When ordered In0.5Al0.5P (P3m1) is calculated with DFT-LDA, the volume is 22.3 A^3/atom.
When B1 Cu2 Ga1 Se4 (I-4) is calculated with PBE+D3(BJ), the volume is 19.4 A^3/atom.